- SiO2 on strained Si0.75Ge0.25(110), lattice-matched in-plane to Si, Si dangling bond (backed by three Si, a centre of the Pb family) near the interface, located in Si0.75Ge0.25, interface 2 at a distance of 0.8 Å: HISS (remark: one site in one model; the same calculation in HSE06 failed its lab check on Si and SiC) energy of the +1/0 transition level relative to the valence-band edge of Si0.75Ge0.25 0.02 eV
- second transition state in the aqueous cleavage of the Si-C bond of Si(OH)3-CH2SiH3 (a cluster model of SiC or SiCO) by OH⁻, no further explicit waters, etchant at 1 mol/L, associative path; at this point: Si-C breaks and H transfer: ωB97M-V/SMD//B3LYP-D4 WBI of the Si–C bond to the leaving group 0.15, partial charge on the central Si from IAO population analysis 1.90 e, IAO charge on the leaving C -1.24 e
- CH3I adsorbate on the Co/Si-terminated CoSi2(110) facet: r²SCAN+rVV10//rev-vdW-DF2 (remark: the same calculation in rev-vdW-DF2 missed its lab check on binding energies) adsorption free energy in the harmonic approximation at 200 °C and 10 Pa 0.24 eV, adsorption free energy in the harmonic approximation at 300 °C and 10 Pa 0.46 eV, adsorption free energy in the harmonic approximation at 400 °C and 10 Pa 0.68 eV
- GaN(0001), with OH on three in four of the top Ga atoms and H2O on the rest, band of the torsion of OH bonded to Ga (mixed with the Ga-O stretch of OH bonded to Ga; torsion of OH2 bonded to Ga; the highest in wavenumber of 4 such; one mode per cell), 1.0 nm² cell: r²SCAN+rVV10 (remark: not checked against measurements; the slab has an unscreened polarization field) IR intensity per cell from the dynamic dipole normal to the surface 38 km/mol
- adsorbed layer of SiCl on Si-terminated NiSi2(111), surface cell area 1.15 nm²: rev-vdW-DF2 work function Φ at 10.4 nm⁻² 5.71 eV, average Bader charge per adsorbate at a coverage of 10.4 nm⁻² 0.05 e
- BaAl2Ge2 in I4/mmm, r2SCAN-optimized geometry: HSE06 + Boltzmann transport with a constant mean free path (remark: the same calculation in r2SCAN missed its lab check) Hall carrier density at 295 K from the absolute value of the average Hall coefficient 0.351 ×10²² cm⁻³, Hall mobility per nanometre of carrier mean free path (T = 295 K) 3.04 cm²/(V s)
- monoclinic (P21/c) HfO2 with Ge on 25% of the cation sites, stress-free, one quasi-random Hf24Ge8O64 cell: LDA (remark: not checked against measurements; the monoclinic phase is strongly distorted) calculated bandgap energy (counting any defect levels) 3.29 eV
- gaseous NbBr2: PBE0-D3(BJ) BS-doublet energy relative to the quartet state 56.9 kJ/mol
- reaction RuOF(g) → RuO(g) + F(g): CCSD(T)//ωB97X-D3(BJ) (remark: not checked against measurements; some of this molecule's thresholds have a large triples correction; a ground state's spin is unsure) ΔE_diss(0 K) 4.84 eV
- Heusler Cu2ZrAl in Fm-3m: r²SCAN+SOC (remark: not checked against measurements) product of bulk resistivity and electron mean free path, ρ₀λ, for constant mean free path 12.3 ×10⁻¹⁶ Ω m²
- MgO in Fm-3m, N on O's site next to interstitial H, in its lowest form at each charge: r2SCAN (remark: the supercell may bias an open shell's anisotropy; not checked against measurements) lowest (most negative or least positive) strain derivative of the formation energy among defect orientations, (001) biaxial tension, charge state +1, Fermi level at the valence band maximum -100 meV/%, upper bound over defect orientations of the formation energy change per unit tensile biaxial strain in the (001) plane, charge +1, Fermi level at VBM -89 meV/%, minimum ∂E_form/∂ε over orientations, uniaxial tension along [110] with lateral relaxation, charge state +1, Fermi level at Ev -65 meV/%, max. dE_f/dε over orientations (uniaxial stress ∥ [110], tensile ε > 0, q = +1, EF = E_VBM) -21 meV/%
- electron-impact cracking of In(OAc)2 gas to In(OAc)⁺ + OAc + 2e⁻: PBE0-D3(BJ)//ωB97X-D3(BJ) (remark: not checked against measurements) thermochemical threshold at 0 K 10.67 eV
- gas-phase DI channel e⁻ + MgH(OH) → 2e⁻ + Mg(OH)⁺ + H: ωB97M-V//ωB97X-D3(BJ) (remark: not checked against measurements) thermochemical threshold at 0 K 10.41 eV
- InCl3 adsorbed at the bare (100) face of cubic TaN, distorted, coverage 0.65 per nm², reacted: split into InCl2 (on Ta) and Cl (on Ta), 1 In-Cl bond opened: r²SCAN+rVV10 (remark: this method missed its lab check; the thin slab distorts; counts from the monomer, though the vapour can be largely dimers; the surface is metastable, as it has a lower form; other products may be lower) reactive adsorption energy relative to the gas-phase molecule (negative = exothermic) -5.39 eV
- low quartz (silicon dioxide), substitutional magnesium impurity at the silicon site neighboring a substitutional tin impurity at the silicon site, spin state with total moment 1 μB for defect charge -1 and 0 μB for defect charge -2, metastable form of the defect at charge -2: HISS (remark: such values missed their lab check) 0 K emission peak width (FWHM) for capture of a CBM electron by the -1 charge state 0.56 eV, emission bandwidth at 0 K for hole capture by a center of charge -2 0.51 eV
- wz-AlN with a cation-site Y concentration of 8.33%, film orientation (0001), +2% biaxial strain, Al44Y4N48 simulation cell, one quasi-random structure: r2SCAN (remark: the same calculation in r2SCAN+rVV10 missed its lab check) thickness coupling coefficient kt² 13.4 %
- PH3 adsorbed on Mo/N-terminated β-Mo2N(001): detailed balance with unit sticking on optB88-vdW//rev-vdW-DF2 (remark: the same calculation in rev-vdW-DF2 missed its lab check on binding energies) log10 of the desorption rate constant in s⁻¹ at 200 °C 2.8, log10 of the desorption rate constant in s⁻¹ at 300 °C 4.9, log10 of the desorption rate constant in s⁻¹ at 400 °C 6.4
- regular In–O bond near the interface between amorphous In3GaZn2O8 and amorphous Al2O3 on top of it, 3.3 Å into the amorphous In3GaZn2O8 from interface 2, total charge 0, reaction: In-O + H2O → In-OH + H-O: r2SCAN (remark: one path at one site in one model; an end point may not be fully relaxed; not checked against measurements) initial-state energy relative to the isolated neutral site and gas-phase H2O 0.25 eV, energy of the transition state with respect to the neutral site plus free H2O 0.62 eV, FS energy referenced to the separated reactants, neutral site and gas-phase H2O -0.09 eV
- F on O's site in amorphous Ga-Zn oxide (Ga:Zn = 1:1), at an O site originally bonded to Ga at 1.83 Å, Ga at 1.88 Å, Zn at 1.99 Å, Fermi level at the conduction band minimum, against ½F2 and ½O2: HISS (remark: a learned potential made the glass; not checked against measurements; one site in one model) formation energy at charge +1 0.66 eV
- bare W(110), O atom (in CO; bonded to C, and to W of the surface) of reacted tricarbonyl(1,3-cyclohexadiene)ruthenium (split into C8H8O2Ru (on W) and CO (on W)), coverage 0.88 per nm²: r²SCAN ΔSCF on r²SCAN+rVV10 geometries (remark: not checked against measurements; other products may be lower) core-level O 1s binding-energy shift (relative to O bonded to C in gaseous Ru(chd)(CO)3, after adding the adsorbate-free surface's work function) -3.24 eV, initial-state part of the O 1s shift (relative to O bonded to C in gaseous Ru(chd)(CO)3, after adding the adsorbate-free surface's work function) -0.10 eV, final-state (screening) part of the O 1s shift (relative to O bonded to C in gaseous Ru(chd)(CO)3, after adding the adsorbate-free surface's work function) -3.14 eV
- product complex of the gas-phase silylation Nb((CH3)3CN)(N(CH3)2)3 + SiH4 → Nb((CH3)3CN)(N(CH3)2)2(SiH3) + HN(CH3)2, S = 0: ωB97X-D3(BJ) length of the Nb–N bond that is cleaved in the reaction 2.41 Å, Mayer bond index of the Nb-N bond that the reaction cleaves 0.31, length of the H–Si bond that is cleaved in the reaction 2.88 Å, Mayer bond index of the H-Si bond that the reaction cleaves 0.00, Nb-Si bond distance (bond that forms during the reaction) 2.64 Å, Mayer bond order (MBO) of the Nb–Si bond created during the reaction 0.89
- clean Si(001)-(2×1) apart from the reaction site, reaction H* + H* → H2(g) (recombinative desorption) at neighbouring atoms of two dimers in one row (Si-H and C-H), 2.36 nm² surface cell: RPBE//r²SCAN+rVV10 (remark: not checked against measurements; a state with two lone dangling bonds may have a lower, spin-polarized form) overall reaction energy, products separated 1.53 eV, reaction energy to the adsorbed products, before desorption 1.53 eV, desorption energy of the gas-phase product -0.01 eV
- beta-Si3N4 in P63/m, H on N's site, on the 2c site with 3 Si neighbours at a mean 1.73 Å: DD-RSH-CAM r_min(H–Si), charge state q = -3 1.52 Å, distance of the H atom from the lattice site, charge -3 1.43 Å, r_min(H–Si), charge state q = -4 1.53 Å, distance of the H atom from the lattice site, charge -4 1.41 Å
- ReS + S⁻ channel of DEA to gaseous ReS2: CCSD(T)//ωB97X-D3(BJ) (remark: not checked against measurements; some of this molecule's thresholds have a large triples correction; a ground state's spin is unsure) thermochemical threshold at 0 K 3.05 eV